Computed values

According to HSE06, RuFeP₄ [P2/m, no. 10] (-1% isotropic strain within the (001) plane) (remark: doubtful: the k-points may have missed a band edge, or a crossing of bands) has a calculated direct band gap of 2.066 eV.
At the PBEsol level, CaZn₂O₃ [P3m1, no. 156] (at 3 GPa) shows a calculated direct band gap of 1.221 eV.
According to HSE06, Tl₃NbO₄ [I-42m, no. 121] has a calculated direct band gap of 3.164 eV.
At the TPSS level, C₄H₁₁NO₂Te [Pmn2₁, no. 31] shows a calculated direct band gap of 2.856 eV.
According to HSE12s, K3Tl3H4F2 [C2] has a calculated direct band gap of 0.706 eV.
According to CAM-B3LYP, SnGeSi₆ [I-4, no. 82] has a calculated direct band gap of 3.682 eV.
According to sX-LDA, RhBiSe [P2₁3, no. 198] has a calculated direct band gap of 0.829 eV.
According to DD-r²SCANH, C₂₄H₁₆S₂ [P2₁/c, no. 14] (at 2 GPa) has a calculated direct band gap of 3.075 eV.